Relaxed structures from a DFT study of AlH2(EtCp) adsorbed on Al-terminated NiAl(100)

They can include metastable forms and reference structures, such as a clean host or a free molecule. Learned potentials proposed many of the starting structures, and made any amorphous part.

A slab (Al49C7H11Ni36), relaxed in rev-vdW-DF2 with the first 48 atoms held:
103
Lattice="10.3862 0 0 -3.9947 9.5872 0 0 0 25" pbc="T T F"
Al 1.997 0.4 6
Al 5.992 1.198 6
Al -0.399 1.997 6
Al 3.595 2.796 6
Al 7.59 3.595 6
Al 1.198 4.394 6
Al 5.193 5.193 6
Al -1.198 5.992 6
Al 2.796 6.791 6
Al 6.791 7.59 6
Al 0.399 8.389 6
Al 4.394 9.188 6
Ni 0 0 7.44
Ni 3.995 0.799 7.44
Ni 7.989 1.598 7.44
Ni 1.598 2.397 7.44
Ni 5.593 3.196 7.44
Ni -0.799 3.995 7.44
Ni 3.196 4.794 7.44
Ni 7.19 5.593 7.44
Ni 0.799 6.392 7.44
Ni 4.794 7.19 7.44
Ni -1.598 7.989 7.44
Ni 2.397 8.788 7.44
Al 1.997 0.4 8.881
Al 5.992 1.198 8.881
Al -0.399 1.997 8.881
Al 3.595 2.796 8.881
Al 7.59 3.595 8.881
Al 1.198 4.394 8.881
Al 5.193 5.193 8.881
Al -1.198 5.992 8.881
Al 2.796 6.791 8.881
Al 6.791 7.59 8.881
Al 0.399 8.389 8.881
Al 4.394 9.188 8.881
Ni 0 0 10.321
Ni 3.995 0.799 10.321
Ni 7.989 1.598 10.321
Ni 1.598 2.397 10.321
Ni 5.593 3.196 10.321
Ni -0.799 3.995 10.321
Ni 3.196 4.794 10.321
Ni 7.19 5.593 10.321
Ni 0.799 6.392 10.321
Ni 4.794 7.19 10.321
Ni -1.598 7.989 10.321
Ni 2.397 8.788 10.321
Al 1.981 0.371 11.734
Al 3.616 2.822 11.735
Al 7.597 3.596 11.745
Al -1.198 5.986 11.743
Al 6.012 1.195 11.751
Al -0.402 1.991 11.762
Al 1.203 4.397 11.755
Al 5.173 5.236 11.798
Al 2.811 6.801 11.809
Al 6.743 7.591 11.796
Al 0.411 8.373 11.751
Al 4.392 9.172 11.809
Ni 3.991 0.802 13.087
Ni 1.65 2.36 13.126
Ni 7.21 5.58 13.124
Ni 5.641 3.226 13.199
Ni -0.829 4.016 13.237
Ni -1.607 7.938 13.196
Ni 7.974 1.679 13.258
Ni 3.215 4.788 13.282
Ni 0.715 6.371 13.253
Ni 2.391 8.798 13.298
Ni -3.981 9.571 13.279
Ni 4.701 7.248 13.64
Al 1.201 4.308 14.539
Al 2.041 0.405 14.556
Al 5.907 1.235 14.572
Al -0.32 2.024 14.564
Al 3.608 2.752 14.554
Al 2.586 6.733 14.648
Al 0.335 8.453 14.57
Al 7.622 3.597 14.732
Al 5.247 5.109 14.672
Al -1.198 5.973 14.735
Al 6.885 7.569 14.665
Al 4.374 9.402 14.653
Al 4.542 7.353 16.291
H 2.852 6.905 16.382
H 4.304 9.083 16.384
C 7.39 4.542 16.523
C 5.906 5.016 16.62
C -2.117 5.843 16.568
C 7.225 7.009 16.61
H 0.592 4.911 17.084
H 5.274 4.304 17.176
H -2.765 7.882 17.156
C 5.954 6.417 17.262
H 7.647 3.886 17.377
C -1.21 5.903 17.808
H -0.721 6.895 17.838
H -0.561 3.808 17.865
C -0.137 4.824 17.913
H 6.005 6.389 18.366
H -1.855 5.852 18.711
H 0.432 4.911 18.851

A slab (Al49C7H11Ni36), relaxed in rev-vdW-DF2 with the first 48 atoms held:
103
Lattice="10.3862 0 0 -3.9947 9.5872 0 0 0 25" pbc="T T F"
Al 1.997 0.4 6
Al 5.992 1.198 6
Al -0.399 1.997 6
Al 3.595 2.796 6
Al 7.59 3.595 6
Al 1.198 4.394 6
Al 5.193 5.193 6
Al -1.198 5.992 6
Al 2.796 6.791 6
Al 6.791 7.59 6
Al 0.399 8.389 6
Al 4.394 9.188 6
Ni 0 0 7.44
Ni 3.995 0.799 7.44
Ni 7.989 1.598 7.44
Ni 1.598 2.397 7.44
Ni 5.593 3.196 7.44
Ni -0.799 3.995 7.44
Ni 3.196 4.794 7.44
Ni 7.19 5.593 7.44
Ni 0.799 6.392 7.44
Ni 4.794 7.19 7.44
Ni -1.598 7.989 7.44
Ni 2.397 8.788 7.44
Al 1.997 0.4 8.881
Al 5.992 1.198 8.881
Al -0.399 1.997 8.881
Al 3.595 2.796 8.881
Al 7.59 3.595 8.881
Al 1.198 4.394 8.881
Al 5.193 5.193 8.881
Al -1.198 5.992 8.881
Al 2.796 6.791 8.881
Al 6.791 7.59 8.881
Al 0.399 8.389 8.881
Al 4.394 9.188 8.881
Ni 0 0 10.321
Ni 3.995 0.799 10.321
Ni 7.989 1.598 10.321
Ni 1.598 2.397 10.321
Ni 5.593 3.196 10.321
Ni -0.799 3.995 10.321
Ni 3.196 4.794 10.321
Ni 7.19 5.593 10.321
Ni 0.799 6.392 10.321
Ni 4.794 7.19 10.321
Ni -1.598 7.989 10.321
Ni 2.397 8.788 10.321
Al 2.013 0.413 11.739
Al 6.773 7.573 11.746
Al 6.009 1.184 11.774
Al -0.404 2.001 11.762
Al 3.587 2.805 11.762
Al 7.604 3.591 11.769
Al 1.186 4.397 11.802
Al 5.186 5.201 11.762
Al -1.197 5.978 11.757
Al 2.789 6.802 11.774
Al 0.411 8.394 11.759
Al 4.391 9.189 11.776
Ni 5.597 3.191 13.115
Ni -1.617 7.985 13.137
Ni 4.032 0.832 13.206
Ni 1.612 2.405 13.234
Ni 3.197 4.803 13.23
Ni 7.179 5.555 13.22
Ni 0.792 6.41 13.232
Ni -3.946 9.569 13.166
Ni 7.966 1.63 13.273
Ni -0.826 3.986 13.286
Ni 4.76 7.166 13.275
Ni 2.399 8.803 13.32
Al 2.02 0.38 14.548
Al -0.376 1.964 14.564
Al -1.215 6.023 14.579
Al 6.803 7.579 14.558
Al 0.339 8.411 14.57
Al 4.454 9.204 14.575
Al 5.989 1.21 14.747
Al 3.579 2.794 14.665
Al 1.16 4.38 14.727
Al 5.199 5.174 14.65
Al 2.759 6.787 14.665
Al 7.557 3.605 14.754
H 2.891 6.679 16.351
C 5.704 2.193 16.517
C 4.216 2.644 16.582
C 6.554 3.51 16.564
C 5.479 4.654 16.584
Al 2.466 5.037 16.989
H 3.586 1.912 17.116
H 9.28 2.637 17.091
H 5.855 5.539 17.127
C 4.214 4.046 17.213
H 5.966 1.545 17.375
C 7.456 3.595 17.807
H 7.926 4.595 17.835
H 8.143 1.512 17.875
C 8.548 2.536 17.918
H 1.56 5.473 18.239
H 4.355 3.959 18.317
H 6.808 3.535 18.706
H 9.113 2.639 18.856
